crystal & case & theory & remark & result \\
\hline
a-SiO$_{2}$-coated a-InGaZnO$_{4}$ (model structure 2) & added F atom (bonded to 1 Ga at 1.95 Å and 1 In at 2.14 Å with an angle of 144°; 3.5 Å into the amorphous InGaZnO4 from the interface) at an O vacancy with added 2 F (charge 0; 2.0 Å into the amorphous InGaZnO4 from the interface) in a stack & PBEsol ΔSCF on HSE06 geometries & atoms' shifts narrowly missed their lab check; one small model of the interface & binding energy (BE) of fluorine 1s electrons referred to the top of the valence band of amorphous InGaZnO$_{4}$, calibrated using one measured line 682.72 eV \\
gas-phase reaction Mo(NMe2)6 → MoH(NMe2)5 + MeN=CH2 & - & r2SCAN-D4//PBE0-D3(BJ) & not checked against measurements & heat of reaction at 298 K (ΔH, negative if exothermic) 176.5 kJ mol⁻¹ \\
wurtzite AlN, 180° domain wall, (21$\bar{3}$0) wall plane & kinked IDB*, kink spacing 2½ cells, migrating by kink motion, +4% biaxial strain perpendicular to the polar axis & DFT-PBEsol & not checked against measurements & σ$_{DW}$ 227.9 mJ/m²; activation energy per unit area for moving the entire domain wall one step 112.4 mJ/m²; polarisation difference between the two domains separated by the wall 227.6 μC/cm² \\
c-BN & boron self-interstitial (B$_{i}$), charge 0, spin 1/2, about C2v symmetry, nucleus: B with 4 N at 1.52 to 1.57 Å, 3.55 Å from the atom with the most spin, mean of 4 alike & DFT-HSE06 & in a test radical the isotropic part was over 25% off the all-electron value & isotropic ¹¹B hyperfine coupling constant 4.44 MHz; dipolar hyperfine coupling T of ¹¹B (A∥ = a$_{iso}$ + 2T) 0.80 MHz \\
isolated neutral Cl–La diatomic system & lowest unrestricted SCF solution located & scalar-relativistic ωB97M-V & unlike r2SCAN's & number of unpaired electrons (n$_{α}$ − n$_{β}$) at r = 1 Å 0.00; number of unpaired electrons (n$_{α}$ − n$_{β}$) at r = 1.3 Å 2; number of unpaired electrons (n$_{α}$ − n$_{β}$) at r = 1.5 Å 0.00; number of unpaired electrons (n$_{α}$ − n$_{β}$) at r = 1.6 Å 0.00; number of unpaired electrons (n$_{α}$ − n$_{β}$) at r = 2 Å 0.00; number of unpaired electrons (n$_{α}$ − n$_{β}$) at r = 2.2 Å 0.00 \\
amorphous InGaZnO4 with 6.9 OH per nm² & C atom (bonded to H and 2 C; one of 3 alike) of intact adsorbed pyridine, coverage 0.86 per nm² & r2SCAN ΔSCF on r2SCAN+rVV10 geometries & its lab check passed, but had no case like this; one small patch, and a learned potential made the glass; the surface is metastable, as it has a lower form; a bond of the surface opens & E$_{B}$(C 1s) (adsorbate-free surface E$_{vac}$ = 0, calibrated to one experimental line) 290.24 eV \\
CH$_{2}$CCH$_{2}$(ads) → CH$_{2}$C(ads) + CH$_{2}$(ads) on Si-terminated t-WSi$_{2}$(112) & - & rev-vdW-DF2 & the surface itself rearranges & C–C distance at the transition state (breaking bond) 2.05 Å; transition-state imaginary-mode wavenumber with immobile slab atoms, sign dropped 275 cm^-1; q$_{ads}$(TS), net Bader charge -2.34 e; ZPE difference between transition state and initial state -0.03 eV \\
α-quartz SiO$_{2}$ & silicon self-interstitial (Si$_{i}$), net charge +2 e & DFT-r2SCAN & - & Bader atomic charge at a single O site (distance to defect centre: 4.5 Å) -1.61 e; Bader atomic charge at a single Si site (distance to defect centre: 4.6 Å) 3.22 e; Bader atomic charge at a single Si site (distance to defect centre: 4.7 Å) 3.22 e \\
the gas-phase dissociative ionization e⁻ + GeCpMe3 → GeMe3⁺ + Cp + 2 e⁻ & - & B2GP-PLYP-D3(BJ)//ωB97X-D3(BJ) & not checked against measurements & E$_{th}$ (thermochemical, 0 K) 9.13 eV \\
reaction Ru(acac)2(CO)2* + O* → Ru(acac)2(CO)* + CO2* on Ru(0001) & acac: acetylacetonate & optB88-vdW//rev-vdW-DF2 & the same calculation in rev-vdW-DF2 missed its lab check; only an estimate, as no saddle converged & activation energy E$_{a}$ (reference: reactants adsorbed separately) 1.10 eV \\
Me-amd adsorbed on Si-terminated NiSi2(111) & Me-amd: N,N'-dimethylacetamidinate & RPBE//rev-vdW-DF2 & the same calculation in rev-vdW-DF2 missed its lab check & ΔE$_{f}$ (vs. CH$_{4}$(g), NH$_{3}$(g), H$_{2}$(g)) 4.90 eV \\
5-layer stack of WSe2 in AbA CaC AbA BcB CbC stacking & stacking notation starts at the bottom, capitals mark anions & r2SCAN+rVV10 & not checked against measurements & V_2 − V_1 (mean electrostatic potential at each layer's atoms, layers numbered from the bottom) 53.5 mV; 2D electron density gained by layer 2 from layer 1 beneath it -1.50 ×10¹² cm⁻²; V_3 − V_2 (mean electrostatic potential at each layer's atoms, layers numbered from the bottom) -47.4 mV; 2D electron density gained by layer 3 from layer 2 beneath it 1.46 ×10¹² cm⁻²; V_4 − V_3 (mean electrostatic potential at each layer's atoms, layers numbered from the bottom) -48.4 mV; 2D electron density gained by layer 4 from layer 3 beneath it 1.44 ×10¹² cm⁻² \\